First-principles data

With harmonic transition-state theory on r2SCAN+rVV10//rev-vdW-DF2, we obtain for C$_2$H$_4$* → CH$_2$CH* + H* on Mo(111) (remark: the same calculation in rev-vdW-DF2 missed its lab check on barriers) a log10 of the forward rate constant in s⁻¹ (200 °C) of 6.2, a log10 of the forward rate constant in s⁻¹ (300 °C) of 7.4, a log10 of the forward rate constant in s⁻¹ (400 °C) of 8.2, a log10 of the backward rate constant in s⁻¹ (300 °C, per site at unit coverages) of 5.3 and a log10 of the reaction probability per collision from the gas (300 °C) of 0.0.